DFT (r2SCAN) run on InTi3N2 (P63/mmc) finished: unscreened Drude plasma energy = 2.86 eV, lowest principal unscreened plasma frequency = 2.75 eV, lowest-energy plasmon = 14.37 eV, plasmonic figure of merit −ε′/ε″ at 633 nm = 0.22, absorptance averaged over the solar spectrum in the opaque limit = 40 %, VLT (10 nm film) = 22 %
DFT (r2SCAN) run on AuN₂SbTi₄ (P6̄m2, no. 187) finished: unscreened Drude plasma energy = 3.85 eV, lowest principal unscreened plasma frequency = 2.15 eV, lowest-energy plasmon = 15.14 eV, plasmonic figure of merit −ε′/ε″ at 633 nm = 0.02, absorptance averaged over the solar spectrum in the opaque limit = 39 %, VLT (10 nm film) = 20 %